crystal; symmetry; system; functional; mean distance to the closest neighbouring atom [angstrom]; mean distance d_avg of the 12 nearest atoms from the Co site [angstrom]
NbCo3; Pm-3m, #221; constrained to the NbRu3 lattice; GGA-PBEsol; 2.723; 2.723